When a C atom (in CH3Cl3Mo; bonded to 3 H and Mo) of the adsorbed product of the step O-MoCl4* + AlMe3 → O-MoMeCl3* + AlMe2Cl (earlier: MoCl5 binds at O-H and loses Cl as HCl) on α-cristobalite SiO₂(101) surface with 4.9 single silanol groups per nm² (coverage 0.61 × 10¹⁴ cm⁻²) is calculated with r2SCAN ΔSCF on r2SCAN+rVV10 geometries (remark: not checked against measurements; the product may have lower forms), the chemical shift of the carbon 1s binding energy relative to carbon bound to 3 H and Al in vapour-phase trimethylaluminium is 0.62 eV, the initial-state contribution to the C 1s core-level shift relative to C bonded to 3 H and Al in gas-phase AlMe3 is 1.94 eV and the final-state (screening) part of the C 1s shift (relative to C bonded to 3 H and Al in gaseous AlMe3) is -1.32 eV.